| Compound | Space group | System | Functional | ²⁷Al quadrupolar coupling constant [MHz] | Integrated spin magnetization in the atom's Voronoi volume [electrons] |
|---|---|---|---|---|---|
| wurtzite AlN | P63mc | Sb on N's site, charge +1, spin 1/2, about C3v symmetry, nucleus: Al with 4 N at 1.88 to 1.90 Å, 3.56 Å from the atom with the most spin, mean of 6 alike | DD-PBE0 on HSE06 geometries | 2.16 | 0.000 |